Relaxed structures from a DFT study of these cases:
- bis(hexafluoroacetylacetonato)copper adsorbed on amorphous Si3N4 with 4.3 NH2 and 4.3 NH per nm²
- the reaction N-H* + Cu(hfac)2 → N-Cu(hfac)* + Hhfac (Cu(hfac)2 = bis(hexafluoroacetylacetonato)copper) on amorphous Si3N4 with 4.3 NH2 and 4.3 NH per nm²

They can include metastable forms and reference structures, such as a clean host or a free molecule. Learned potentials proposed many of the starting structures, and made any amorphous part.

A slab (C10CuF12H58N92O4Si62, net moment 1 μB), relaxed in r2SCAN+rVV10 with the first 78 atoms held:
239
Lattice="14.8504 0 0 -0.2059 15.6823 0 0 0 32.5" pbc="T T F"
H 13.02 4.703 6
H 5.492 12.544 6
H 11.577 2.737 6.169
H 2.224 5.796 6.18
H 4.048 10.578 6.169
H 9.546 13.637 6.18
H 4.895 0.087 6.398
H 6.408 2.757 6.418
H 12.217 7.928 6.398
H 13.73 10.598 6.418
H 0.223 4.558 6.589
H 7.545 12.399 6.589
H 4.157 3.87 6.727
H 11.479 11.711 6.727
H 0.017 7.137 6.786
H 7.34 14.978 6.786
Si 12.192 3.86 6.898
Si 4.664 11.701 6.898
H 9.923 7.277 7.009
H 2.395 15.118 7.009
H 13.265 0.943 7.178
H 5.736 8.784 7.178
N 12.342 7.451 7.282
N 4.814 15.292 7.282
H 1.965 1.413 7.474
N 8.97 2.868 7.483
N 0.587 4.529 7.536
Si 2.178 5.07 7.478
H 9.287 9.254 7.474
N 1.441 10.709 7.483
N 7.909 12.37 7.536
Si 9.501 12.911 7.478
N 3.631 4.099 7.553
H 8.647 6.42 7.608
H 5.314 6.986 7.606
N 10.953 11.94 7.553
H 1.118 14.262 7.608
H 12.636 14.827 7.606
Si 7.124 2.7 7.714
N 10.98 4.927 7.706
Si 14.446 10.541 7.714
N 3.452 12.768 7.706
N 5.484 6.014 7.828
N 12.807 13.855 7.828
Si 10.975 6.671 7.867
Si 13.918 7.426 7.882
Si 3.447 14.512 7.867
Si 6.389 15.267 7.882
N 8.33 5.551 8.019
N 0.802 13.392 8.019
N 13.073 3.293 8.276
N 5.545 11.134 8.276
N 2.119 1.667 8.433
Si 9.514 4.366 8.401
N 9.441 9.508 8.433
Si 1.986 12.207 8.401
N 6.909 1.189 8.522
Si 13.011 1.568 8.501
N 14.232 9.03 8.522
Si 5.483 9.41 8.501
Si 4.238 5.205 8.708
Si 11.56 13.046 8.708
Si 14.318 4.451 8.774
Si 6.811 5.541 8.783
N 2.79 6.118 8.84
Si 6.79 12.292 8.774
Si 14.133 13.382 8.783
N 10.112 13.959 8.84
Si 9.845 1.893 8.914
N 6.641 3.792 8.904
Si 2.317 9.734 8.914
N 13.964 11.633 8.904
N 11.346 1.037 8.985
N 3.818 8.878 8.985
N 14.023 6.166 9.137
N 6.495 14.007 9.137
N 10.729 7.092 9.543
N 3.201 14.934 9.543
Si 3.138 1.029 9.629
N 14.389 1.167 9.559
Si 0.961 2.194 9.618
Si 10.462 8.86 9.628
N 6.866 9.006 9.553
Si 8.285 10.037 9.609
N 9.86 3.392 9.787
Si 2.899 7.544 9.837
N 2.324 11.233 9.784
Si 10.227 15.39 9.839
N 9.026 0.707 9.886
N 1.5 8.55 9.888
N 4.622 1.687 10
Si 5.545 3.096 10.042
N 0.445 3.792 10.001
N 11.938 9.53 10.002
Si 12.866 10.939 10.038
N 7.772 11.63 9.992
Si 7.383 1.087 10.218
Si 14.706 8.926 10.216
N 4.68 4.537 10.345
N 6.432 6.376 10.318
N 12 12.375 10.343
N 13.745 14.226 10.315
N 2.149 1.871 10.808
Si 13.801 6.338 10.824
N 9.462 9.701 10.818
Si 6.265 14.189 10.825
Si 14.513 0.032 10.9
Si 6.998 7.861 10.875
N 6.794 2.487 11.094
Si 11.027 6.254 11.098
N 14.103 10.319 11.098
Si 3.487 14.102 11.107
N 6.352 0.115 11.25
N 13.686 7.949 11.246
N 12.509 5.324 11.272
N 4.977 13.166 11.282
Si 2.635 11.256 11.442
Si 10.185 3.419 11.451
Si 5.724 5.362 11.516
N 3.512 7.376 11.462
Si 13.043 13.213 11.513
N 10.845 15.221 11.454
Si 4.924 1.016 11.617
Si 0.698 4.336 11.631
N 0.391 5.972 11.6
N 8.433 7.329 11.628
Si 12.269 8.86 11.614
Si 8.033 12.196 11.607
N 7.699 13.817 11.601
N 0.902 15.149 11.617
N 11.715 2.668 11.819
N 9.945 5.103 11.751
N 4.161 10.496 11.808
N 2.424 12.93 11.77
N 11.094 7.67 12.139
N 3.547 15.513 12.147
N 2.307 4.333 12.248
N 6.149 8.579 12.232
Si 10.055 10.548 12.219
N 9.638 12.19 12.21
N 13.69 0.748 12.264
Si 11.94 0.958 12.28
Si 2.692 2.665 12.265
Si 4.393 8.785 12.264
Si 12.73 3.979 12.412
N 7.162 4.753 12.384
Si 8.516 5.786 12.434
Si 5.188 11.794 12.375
N 14.485 12.592 12.374
Si 0.985 13.626 12.435
N 9.086 2.644 12.506
Si 7.45 3.063 12.548
Si 3.1 5.924 12.549
H 0.53 6.462 12.479
N 1.545 10.474 12.499
Si -0.09 10.909 12.55
N 6.858 11.297 12.548
Si 10.432 13.792 12.546
H 7.886 14.301 12.478
N 4.344 2.344 12.581
N 14.398 3.461 12.595
N 11.672 10.181 12.579
Si 2.141 0.119 12.848
Si 9.505 7.943 12.848
N 4.756 5.674 12.9
N 12.077 13.506 12.894
Si 7.144 9.715 13.124
Si 14.696 1.874 13.24
H 9.507 2.093 13.247
H 1.953 9.916 13.238
N 1.626 1.706 13.317
N 8.949 9.573 13.298
H 4.793 2.571 13.464
H 12.113 10.428 13.458
H 5.085 5.185 13.721
H 12.42 13.083 13.744
N 2.138 6.511 13.833
N 9.417 14.336 13.798
N 11.328 0.957 13.905
N 8.983 6.655 13.88
N 3.862 8.822 13.918
N 1.464 14.484 13.881
N 6.756 2.488 14.032
N 12.209 4.496 13.962
N 14.079 10.349 14.029
N 4.759 12.11 14.026
H 11.679 5.349 14.059
H 6.892 1.506 14.246
H 2.242 7.45 14.186
H 3.857 12.547 14.174
H 9.52 15.253 14.202
H 14.228 9.393 14.326
H 11.647 1.786 14.399
H 4.071 9.715 14.356
H 9.042 13.639 14.428
H 11.584 0.152 14.467
H 1.669 5.876 14.457
H 4.157 8.063 14.517
H 5.469 12.629 14.533
H 9.522 6.309 14.661
H 2 14.116 14.653
N 14.073 1.777 14.842
H 7.027 3.024 14.847
H 12.797 4.327 14.762
H 14.145 10.97 14.823
N 6.878 9.576 14.866
H 13.831 0.841 15.141
H 6.625 8.655 15.206
Cu 8.848 10.026 15.254
H 6.288 10.286 15.288
F 13.343 7.448 15.39
O 10.575 8.535 15.433
O 10.399 11.355 15.364
H 14.687 2.179 15.539
O 7.672 12.277 15.558
F 6.637 14.674 15.683
F 13.096 12.817 15.88
C 11.557 8.801 16.146
C 11.352 11.226 16.173
C 12.492 7.609 16.437
F 11.166 13.583 16.497
F 11.812 6.466 16.566
C 11.951 10.057 16.632
C 11.993 12.549 16.637
C 7.775 12.817 16.667
C 7.406 14.324 16.727
F 8.517 15.087 16.679
O 8.677 10.005 17.177
H 12.776 10.125 17.324
F 13.245 7.771 17.533
F 6.742 14.653 17.846
C 8.196 12.252 17.888
F 12.4 12.503 17.911
C 8.57 10.923 18.034
H 8.189 12.874 18.769
C 8.905 10.419 19.448
F 10.161 9.945 19.487
F 8.08 9.415 19.783
F 8.799 11.364 20.393

A slab (C10CuF12H58N92O4Si62, net moment 1 μB), relaxed in r2SCAN+rVV10 with the first 78 atoms held:
239
Lattice="14.8504 0 0 -0.2059 15.6823 0 0 0 32.5" pbc="T T F"
H 13.02 4.703 6
H 5.492 12.544 6
H 11.577 2.737 6.169
H 2.224 5.796 6.18
H 4.048 10.578 6.169
H 9.546 13.637 6.18
H 4.895 0.087 6.398
H 6.408 2.757 6.418
H 12.217 7.928 6.398
H 13.73 10.598 6.418
H 0.223 4.558 6.589
H 7.545 12.399 6.589
H 4.157 3.87 6.727
H 11.479 11.711 6.727
H 0.017 7.137 6.786
H 7.34 14.978 6.786
Si 12.192 3.86 6.898
Si 4.664 11.701 6.898
H 9.923 7.277 7.009
H 2.395 15.118 7.009
H 13.265 0.943 7.178
H 5.736 8.784 7.178
N 12.342 7.451 7.282
N 4.814 15.292 7.282
H 1.965 1.413 7.474
N 8.97 2.868 7.483
N 0.587 4.529 7.536
Si 2.178 5.07 7.478
H 9.287 9.254 7.474
N 1.441 10.709 7.483
N 7.909 12.37 7.536
Si 9.501 12.911 7.478
N 3.631 4.099 7.553
H 8.647 6.42 7.608
H 5.314 6.986 7.606
N 10.953 11.94 7.553
H 1.118 14.262 7.608
H 12.636 14.827 7.606
Si 7.124 2.7 7.714
N 10.98 4.927 7.706
Si 14.446 10.541 7.714
N 3.452 12.768 7.706
N 5.484 6.014 7.828
N 12.807 13.855 7.828
Si 10.975 6.671 7.867
Si 13.918 7.426 7.882
Si 3.447 14.512 7.867
Si 6.389 15.267 7.882
N 8.33 5.551 8.019
N 0.802 13.392 8.019
N 13.073 3.293 8.276
N 5.545 11.134 8.276
N 2.119 1.667 8.433
Si 9.514 4.366 8.401
N 9.441 9.508 8.433
Si 1.986 12.207 8.401
N 6.909 1.189 8.522
Si 13.011 1.568 8.501
N 14.232 9.03 8.522
Si 5.483 9.41 8.501
Si 4.238 5.205 8.708
Si 11.56 13.046 8.708
Si 14.318 4.451 8.774
Si 6.811 5.541 8.783
N 2.79 6.118 8.84
Si 6.79 12.292 8.774
Si 14.133 13.382 8.783
N 10.112 13.959 8.84
Si 9.845 1.893 8.914
N 6.641 3.792 8.904
Si 2.317 9.734 8.914
N 13.964 11.633 8.904
N 11.346 1.037 8.985
N 3.818 8.878 8.985
N 14.023 6.166 9.137
N 6.495 14.007 9.137
N 10.729 7.092 9.543
N 3.201 14.934 9.543
Si 3.138 1.027 9.629
N 14.388 1.166 9.557
Si 0.961 2.192 9.617
Si 10.46 8.86 9.631
N 6.861 9.007 9.557
Si 8.278 10.035 9.61
N 9.856 3.393 9.786
Si 2.902 7.544 9.838
N 2.335 11.232 9.786
Si 10.225 15.388 9.834
N 9.027 0.71 9.892
N 1.501 8.546 9.88
N 4.623 1.685 10.003
Si 5.545 3.096 10.045
N 0.442 3.788 10.002
N 11.932 9.538 10.006
Si 12.87 10.94 10.038
N 7.769 11.631 9.998
Si 7.381 1.087 10.218
Si 14.712 8.928 10.215
N 4.683 4.539 10.345
N 6.438 6.381 10.32
N 11.996 12.374 10.34
N 13.736 14.228 10.314
N 2.147 1.863 10.808
Si 13.808 6.339 10.823
N 9.45 9.696 10.821
Si 6.254 14.186 10.821
Si 14.513 0.031 10.897
Si 6.984 7.875 10.895
N 6.799 2.491 11.096
Si 11.041 6.262 11.104
N 14.105 10.318 11.092
Si 3.478 14.093 11.103
N 13.689 7.948 11.237
N 6.353 0.114 11.255
N 12.517 5.323 11.279
N 4.968 13.161 11.263
Si 10.183 3.421 11.444
N 10.843 15.215 11.449
Si 5.725 5.37 11.516
N 3.516 7.365 11.456
Si 2.644 11.247 11.451
Si 13.039 13.209 11.508
Si 4.916 1.005 11.62
Si 0.701 4.337 11.628
N 0.4 5.974 11.595
N 8.426 7.336 11.64
Si 12.286 8.874 11.614
Si 8.019 12.182 11.621
N 7.696 13.813 11.598
N 0.895 15.142 11.616
N 11.709 2.659 11.805
N 9.957 5.105 11.755
N 4.177 10.504 11.841
N 2.412 12.926 11.768
N 11.1 7.687 12.131
N 3.539 15.505 12.145
N 2.308 4.323 12.24
Si 10.048 10.537 12.215
N 9.631 12.184 12.22
N 13.687 0.752 12.261
Si 11.937 0.951 12.267
Si 2.689 2.657 12.265
N 6.154 8.583 12.255
Si 4.394 8.785 12.278
Si 12.729 3.969 12.401
N 7.172 4.763 12.386
Si 8.526 5.794 12.432
Si 5.202 11.825 12.402
N 14.47 12.583 12.368
Si 0.973 13.615 12.433
N 9.091 2.667 12.524
Si 7.451 3.075 12.548
Si 3.101 5.917 12.545
H 0.526 6.465 12.474
N 1.543 10.44 12.48
Si 10.429 13.78 12.533
H 7.826 14.316 12.466
N 4.338 2.33 12.587
N 14.395 3.471 12.601
N 11.691 10.219 12.56
Si -0.086 10.898 12.559
N 6.874 11.294 12.582
Si 2.133 0.109 12.848
Si 9.51 7.955 12.833
N 4.754 5.657 12.898
N 12.074 13.517 12.895
Si 14.691 1.877 13.236
H 9.506 2.063 13.226
Si 7.134 9.714 13.227
N 1.616 1.699 13.316
H 1.978 9.961 13.262
N 8.999 9.568 13.359
H 4.799 2.595 13.451
H 12.021 10.301 13.513
H 5.09 5.198 13.732
H 12.388 12.99 13.698
N 9.478 14.305 13.849
N 11.317 0.934 13.892
N 2.146 6.46 13.852
N 9.035 6.648 13.883
N 3.783 8.758 13.903
N 1.448 14.478 13.881
N 6.746 2.509 14.032
N 12.243 4.485 13.973
N 14.169 10.323 14.049
N 4.803 12.438 13.952
H 11.261 4.671 14.122
H 3.921 12.911 14.081
H 6.828 1.52 14.237
H 2.134 7.413 14.177
H 9.437 15.263 14.159
H 8.795 13.694 14.262
H 11.545 0.097 14.417
H 11.71 1.715 14.409
H 1.584 5.817 14.383
H 4.006 7.912 14.417
H 4.197 9.525 14.424
H 14.495 9.464 14.459
H 9.637 6.248 14.59
F 13.457 7.291 14.587
H 12.631 3.956 14.743
H 13.679 10.894 14.718
H 1.96 14.105 14.666
N 14.053 1.782 14.84
N 6.484 9.58 14.803
H 5.081 11.921 14.773
H 7.035 3.03 14.851
H 13.855 0.835 15.142
H 6.333 8.632 15.121
O 11.313 8.829 15.146
Cu 9.813 10.048 15.257
H 14.665 2.202 15.529
H 6.948 10.107 15.53
O 11.28 11.466 15.582
O 8.507 11.417 15.707
C 12.996 7.359 15.835
C 11.535 7.834 15.894
F 13.42 12.898 15.907
F 7.094 14.004 16.064
C 11.121 12.444 16.342
F 13.188 6.177 16.43
F 12.169 14.588 16.425
F 13.758 8.265 16.493
C 8.717 12.359 16.521
O 8.911 8.815 16.649
C 12.383 13.277 16.654
C 10.656 7.194 16.751
C 9.931 12.881 16.935
C 9.373 7.717 17.003
C 7.434 13.072 16.976
F 6.414 12.217 17.085
H 10.963 6.285 17.245
F 8.444 5.562 17.406
H 9.948 13.724 17.609
F 7.186 7.274 17.832
C 8.44 6.832 17.855
F 12.724 13.145 17.944
F 7.586 13.693 18.153
F 8.855 6.806 19.134

A slab (C10CuF12H58N92O4Si62, net moment 1 μB), relaxed in r2SCAN+rVV10 with the first 78 atoms held:
239
Lattice="14.8504 0 0 -0.2059 15.6823 0 0 0 32.5" pbc="T T F"
H 13.02 4.703 6
H 5.492 12.544 6
H 11.577 2.737 6.169
H 2.224 5.796 6.18
H 4.048 10.578 6.169
H 9.546 13.637 6.18
H 4.895 0.087 6.398
H 6.408 2.757 6.418
H 12.217 7.928 6.398
H 13.73 10.598 6.418
H 0.223 4.558 6.589
H 7.545 12.399 6.589
H 4.157 3.87 6.727
H 11.479 11.711 6.727
H 0.017 7.137 6.786
H 7.34 14.978 6.786
Si 12.192 3.86 6.898
Si 4.664 11.701 6.898
H 9.923 7.277 7.009
H 2.395 15.118 7.009
H 13.265 0.943 7.178
H 5.736 8.784 7.178
N 12.342 7.451 7.282
N 4.814 15.292 7.282
H 1.965 1.413 7.474
N 8.97 2.868 7.483
N 0.587 4.529 7.536
Si 2.178 5.07 7.478
H 9.287 9.254 7.474
N 1.441 10.709 7.483
N 7.909 12.37 7.536
Si 9.501 12.911 7.478
N 3.631 4.099 7.553
H 8.647 6.42 7.608
H 5.314 6.986 7.606
N 10.953 11.94 7.553
H 1.118 14.262 7.608
H 12.636 14.827 7.606
Si 7.124 2.7 7.714
N 10.98 4.927 7.706
Si 14.446 10.541 7.714
N 3.452 12.768 7.706
N 5.484 6.014 7.828
N 12.807 13.855 7.828
Si 10.975 6.671 7.867
Si 13.918 7.426 7.882
Si 3.447 14.512 7.867
Si 6.389 15.267 7.882
N 8.33 5.551 8.019
N 0.802 13.392 8.019
N 13.073 3.293 8.276
N 5.545 11.134 8.276
N 2.119 1.667 8.433
Si 9.514 4.366 8.401
N 9.441 9.508 8.433
Si 1.986 12.207 8.401
N 6.909 1.189 8.522
Si 13.011 1.568 8.501
N 14.232 9.03 8.522
Si 5.483 9.41 8.501
Si 4.238 5.205 8.708
Si 11.56 13.046 8.708
Si 14.318 4.451 8.774
Si 6.811 5.541 8.783
N 2.79 6.118 8.84
Si 6.79 12.292 8.774
Si 14.133 13.382 8.783
N 10.112 13.959 8.84
Si 9.845 1.893 8.914
N 6.641 3.792 8.904
Si 2.317 9.734 8.914
N 13.964 11.633 8.904
N 11.346 1.037 8.985
N 3.818 8.878 8.985
N 14.023 6.166 9.137
N 6.495 14.007 9.137
N 10.729 7.092 9.543
N 3.201 14.934 9.543
Si 3.139 1.025 9.628
N 14.387 1.159 9.561
Si 0.96 2.188 9.618
Si 10.465 8.871 9.628
N 6.862 9.009 9.553
Si 8.284 10.036 9.615
N 9.856 3.392 9.787
Si 2.903 7.545 9.839
N 2.329 11.229 9.781
Si 10.222 15.386 9.837
N 9.027 0.71 9.889
N 1.502 8.551 9.893
N 4.62 1.689 9.989
Si 5.538 3.1 10.035
N 0.448 3.785 9.996
N 11.949 9.531 10.01
Si 12.874 10.94 10.048
N 7.756 11.628 10.009
Si 7.382 1.083 10.215
Si 14.708 8.933 10.218
N 4.676 4.538 10.343
N 6.416 6.393 10.314
N 12.004 12.378 10.349
N 13.761 14.213 10.328
N 2.141 1.849 10.817
Si 13.801 6.349 10.826
N 9.473 9.712 10.803
Si 6.276 14.179 10.825
Si 14.497 0.032 10.906
Si 6.986 7.88 10.893
N 6.767 2.475 11.105
Si 11.026 6.261 11.103
N 14.14 10.344 11.089
Si 3.512 14.093 11.092
N 6.36 0.107 11.243
N 12.511 5.329 11.272
N 13.684 7.962 11.254
N 4.992 13.158 11.286
Si 10.184 3.423 11.448
Si 2.647 11.248 11.436
Si 5.717 5.377 11.508
N 3.519 7.366 11.459
Si 13.043 13.208 11.526
N 10.836 15.212 11.456
Si 4.946 1.027 11.604
Si 0.701 4.335 11.623
N 0.391 5.97 11.596
N 8.429 7.317 11.609
Si 12.248 8.853 11.623
Si 8.015 12.186 11.633
N 7.722 13.823 11.592
N 2.418 12.934 11.724
N 0.859 15.154 11.689
N 11.709 2.672 11.822
N 9.953 5.1 11.76
N 4.171 10.494 11.807
N 11.075 7.674 12.146
N 3.562 15.517 12.116
N 2.306 4.325 12.24
N 9.626 12.176 12.239
N 13.668 0.747 12.26
Si 11.923 0.958 12.27
Si 2.69 2.661 12.267
N 6.166 8.605 12.257
Si 4.412 8.785 12.273
Si 10.014 10.513 12.252
Si 12.741 3.983 12.401
N 7.165 4.761 12.361
Si 8.518 5.793 12.42
Si 5.177 11.798 12.416
N 14.483 12.599 12.432
Si 1.006 13.611 12.432
N 9.081 2.652 12.504
Si 7.448 3.081 12.535
Si 3.1 5.922 12.546
H 0.534 6.45 12.48
N 1.564 10.496 12.527
Si 10.415 13.773 12.54
H 7.863 14.308 12.473
N 4.336 2.329 12.585
N 14.403 3.451 12.582
N 11.669 10.195 12.576
Si -0.078 10.904 12.562
N 6.857 11.336 12.627
Si 2.181 0.118 12.824
Si 9.462 7.967 12.837
N 4.752 5.656 12.899
N 12.067 13.51 12.906
Si 14.683 1.868 13.236
H 9.494 2.063 13.22
Si 7.166 9.73 13.242
H 1.986 9.916 13.245
N 1.626 1.687 13.332
N 8.946 9.556 13.308
H 4.819 2.642 13.419
H 12.058 10.336 13.501
H 5.084 5.182 13.727
H 12.372 12.995 13.72
N 2.121 6.486 13.829
N 9.43 14.335 13.82
N 11.3 0.951 13.892
N 8.988 6.651 13.874
N 3.82 8.772 13.906
N 1.708 14.397 13.897
N 6.762 2.534 14.04
N 12.325 4.562 13.963
N 14.092 10.296 14.028
N 4.588 12.25 13.976
H 11.416 4.975 14.107
H 2.601 13.933 14.081
H 2.196 7.422 14.194
H 9.502 15.273 14.184
H 6.945 1.56 14.257
H 3.677 11.93 14.272
H 11.544 0.124 14.425
H 11.682 1.742 14.402
H 1.67 5.827 14.444
H 4.062 7.931 14.418
H 14.377 9.388 14.369
H 4.241 9.544 14.418
H 9.005 13.673 14.449
F 6.06 15.049 14.503
H 9.543 6.277 14.63
N 14.031 1.743 14.823
H 7.079 3.088 14.828
H 12.629 4.02 14.759
N 6.549 9.593 14.846
H 14.003 10.945 14.796
H 5.231 12.184 14.75
H 13.763 0.805 15.093
H 6.429 8.634 15.147
F 3.424 3.68 15.357
H 14.641 2.094 15.549
H 7.12 10.065 15.537
H 4.854 1.769 15.584
C 4.087 1.05 15.829
C 5.719 15.045 15.806
F 1.383 3.438 16.036
C 4.228 15.395 15.978
C 2.795 1.495 16.11
F 1.882 9.976 16.087
F 11.513 13.009 16.139
Cu 1.525 14.558 16.118
C 2.637 3.023 16.229
O 3.473 14.427 16.24
F 6.016 13.85 16.31
F 6.713 0.272 16.416
O 1.781 0.816 16.404
O 1.618 12.626 16.415
O 14.448 14.601 16.392
F 11.915 15.105 16.528
C 0.647 11.899 16.724
C 13.754 13.596 16.676
C 14.16 12.273 16.857
C 12.25 13.862 16.877
C 1.041 10.441 17.016
F -0.022 9.619 17.056
H 13.424 11.534 17.136
F 3.003 3.41 17.465
F 1.656 10.371 18.205
F 11.906 13.683 18.16

A slab (C10CuF12H58N92O4Si62, net moment 1 μB), relaxed in r2SCAN+rVV10 with the first 78 atoms held:
239
Lattice="14.8504 0 0 -0.2059 15.6823 0 0 0 32.5" pbc="T T F"
H 13.02 4.703 6
H 5.492 12.544 6
H 11.577 2.737 6.169
H 2.224 5.796 6.18
H 4.048 10.578 6.169
H 9.546 13.637 6.18
H 4.895 0.087 6.398
H 6.408 2.757 6.418
H 12.217 7.928 6.398
H 13.73 10.598 6.418
H 0.223 4.558 6.589
H 7.545 12.399 6.589
H 4.157 3.87 6.727
H 11.479 11.711 6.727
H 0.017 7.137 6.786
H 7.34 14.978 6.786
Si 12.192 3.86 6.898
Si 4.664 11.701 6.898
H 9.923 7.277 7.009
H 2.395 15.118 7.009
H 13.265 0.943 7.178
H 5.736 8.784 7.178
N 12.342 7.451 7.282
N 4.814 15.292 7.282
H 1.965 1.413 7.474
N 8.97 2.868 7.483
N 0.587 4.529 7.536
Si 2.178 5.07 7.478
H 9.287 9.254 7.474
N 1.441 10.709 7.483
N 7.909 12.37 7.536
Si 9.501 12.911 7.478
N 3.631 4.099 7.553
H 8.647 6.42 7.608
H 5.314 6.986 7.606
N 10.953 11.94 7.553
H 1.118 14.262 7.608
H 12.636 14.827 7.606
Si 7.124 2.7 7.714
N 10.98 4.927 7.706
Si 14.446 10.541 7.714
N 3.452 12.768 7.706
N 5.484 6.014 7.828
N 12.807 13.855 7.828
Si 10.975 6.671 7.867
Si 13.918 7.426 7.882
Si 3.447 14.512 7.867
Si 6.389 15.267 7.882
N 8.33 5.551 8.019
N 0.802 13.392 8.019
N 13.073 3.293 8.276
N 5.545 11.134 8.276
N 2.119 1.667 8.433
Si 9.514 4.366 8.401
N 9.441 9.508 8.433
Si 1.986 12.207 8.401
N 6.909 1.189 8.522
Si 13.011 1.568 8.501
N 14.232 9.03 8.522
Si 5.483 9.41 8.501
Si 4.238 5.205 8.708
Si 11.56 13.046 8.708
Si 14.318 4.451 8.774
Si 6.811 5.541 8.783
N 2.79 6.118 8.84
Si 6.79 12.292 8.774
Si 14.133 13.382 8.783
N 10.112 13.959 8.84
Si 9.845 1.893 8.914
N 6.641 3.792 8.904
Si 2.317 9.734 8.914
N 13.964 11.633 8.904
N 11.346 1.037 8.985
N 3.818 8.878 8.985
N 14.023 6.166 9.137
N 6.495 14.007 9.137
N 10.729 7.092 9.543
N 3.201 14.934 9.543
Si 3.138 1.027 9.628
N 14.388 1.168 9.56
Si 0.963 2.194 9.615
Si 10.46 8.866 9.63
N 6.86 9.014 9.559
Si 8.284 10.038 9.615
N 9.859 3.39 9.788
Si 2.901 7.545 9.838
N 2.335 11.233 9.788
Si 10.221 15.385 9.834
N 9.027 0.708 9.89
N 1.499 8.549 9.887
N 4.624 1.683 9.999
Si 5.542 3.097 10.04
N 0.45 3.791 9.994
N 11.943 9.528 9.999
Si 12.868 10.935 10.041
N 7.77 11.64 10
Si 7.381 1.088 10.217
Si 14.706 8.928 10.217
N 4.678 4.536 10.343
N 6.421 6.388 10.315
N 12.003 12.378 10.344
N 13.747 14.226 10.314
N 2.148 1.866 10.807
Si 13.796 6.346 10.823
N 9.466 9.708 10.808
Si 6.263 14.186 10.818
Si 14.518 0.03 10.896
Si 6.987 7.875 10.895
N 6.787 2.484 11.097
Si 11.021 6.263 11.103
N 14.117 10.327 11.092
Si 3.489 14.1 11.103
N 6.358 0.112 11.255
N 12.506 5.327 11.271
N 13.678 7.955 11.251
N 4.979 13.166 11.268
Si 10.181 3.418 11.451
Si 5.719 5.373 11.511
N 3.517 7.37 11.458
Si 2.652 11.253 11.452
Si 13.061 13.202 11.508
N 10.829 15.197 11.457
Si 4.924 1.015 11.616
Si 0.703 4.344 11.617
N 0.392 5.978 11.59
N 8.428 7.313 11.616
Si 12.252 8.86 11.619
Si 8.021 12.182 11.623
N 7.714 13.828 11.615
N 0.901 15.147 11.616
N 11.707 2.662 11.832
N 9.95 5.097 11.757
N 4.182 10.508 11.84
N 2.426 12.932 11.767
N 11.076 7.677 12.144
N 3.546 15.513 12.143
N 2.307 4.332 12.237
N 9.628 12.171 12.224
N 13.688 0.744 12.263
Si 11.94 0.949 12.265
Si 2.688 2.666 12.262
N 6.159 8.59 12.258
Si 4.407 8.79 12.276
Si 10.014 10.502 12.258
Si 12.735 3.987 12.401
N 7.162 4.756 12.374
Si 8.516 5.786 12.426
Si 5.204 11.829 12.406
N 14.491 12.587 12.38
Si 0.991 13.622 12.434
N 9.08 2.649 12.513
Si 7.442 3.073 12.544
Si 3.101 5.926 12.542
H 0.529 6.463 12.47
N 1.554 10.469 12.503
Si 10.456 13.734 12.52
H 7.719 14.314 12.5
N 4.337 2.337 12.585
N 14.397 3.466 12.572
N 11.664 10.196 12.569
Si -0.082 10.899 12.554
N 6.873 11.311 12.587
Si 2.14 0.12 12.841
Si 9.466 7.959 12.844
N 4.752 5.663 12.898
N 12.097 13.502 12.896
Si 14.691 1.888 13.221
H 9.491 2.081 13.244
Si 7.16 9.72 13.222
H 1.977 9.928 13.25
N 1.615 1.705 13.313
N 8.941 9.548 13.322
H 4.797 2.603 13.449
H 12.081 10.4 13.471
H 5.083 5.18 13.721
H 12.431 13.018 13.718
N 2.134 6.476 13.838
N 11.317 0.899 13.887
N 8.99 6.644 13.877
N 3.802 8.762 13.907
N 1.461 14.491 13.881
N 6.743 2.517 14.035
N 12.305 4.577 13.957
N 14.075 10.328 14.025
N 4.797 12.441 13.957
N 9.622 14.186 14.008
H 11.417 5.044 14.064
H 3.897 12.881 14.081
H 8.724 13.734 14.134
H 2.168 7.421 14.187
H 9.539 15.187 14.176
H 6.829 1.531 14.252
H 14.253 9.379 14.324
H 11.636 0.09 14.408
H 11.638 1.712 14.404
H 1.615 5.826 14.404
H 4.047 7.922 14.419
H 4.2 9.541 14.423
H 9.524 6.278 14.651
H 1.998 14.12 14.651
N 14.033 1.839 14.821
H 7.038 3.045 14.847
H 12.528 4.004 14.758
N 6.499 9.645 14.818
H 14.088 10.953 14.818
H 5.058 11.897 14.768
H 6.344 8.699 15.145
H 13.911 0.9 15.179
F 11.259 8.93 15.3
H 14.608 2.344 15.488
H 7.084 10.113 15.5
O 10.617 11.496 15.619
Cu 10.519 13.418 15.923
F 0.188 12.653 15.957
O 12.477 13.266 16.001
C 10.503 9.247 16.347
C 9.922 10.671 16.261
F 9.551 8.316 16.481
C 13.227 14.044 16.641
O 8.7 13.271 16.676
O 10.579 15.22 16.667
F 10.954 2.272 16.78
C 14.64 13.498 16.91
C 8.757 10.912 16.994
F 5.987 12.945 17.019
F 0.702 14.469 17.023
C 11.808 0.096 17.135
C 8.222 12.193 17.106
C 12.904 15.284 17.191
F 11.286 9.187 17.445
H 8.268 10.086 17.485
H 13.879 0.181 17.677
C 11.524 1.495 17.712
C 6.879 12.37 17.836
F 12.635 2.112 18.136
F 14.62 12.818 18.073
F 6.36 11.204 18.253
F 10.68 1.405 18.746
F 7.031 13.158 18.906
